compound & system & theory & CQ(⁶⁹Ga) [MHz] & ηQ & integrated spin magnetization in the atom's Voronoi volume [electrons] & Ns↑ − Ns↓ in the atom's PAW sphere [electrons] & net p-electron spin within the atom's projector augmented-wave sphere [electrons] & d contribution to the site's PAW-sphere spin magnetisation [electrons] \\
\hline
wurtzite GaN & Au substituting for Ga, charge -1, spin 1/2, about C3v symmetry, nucleus: Ga with 4 N at 1.92 to 1.96 Å, 3.21 Å from the atom with the most spin, mean of 3 alike & HSE06 & 8.70 & 0.84 & 0.000 & -0.002 & -0.004 & 0.004 \\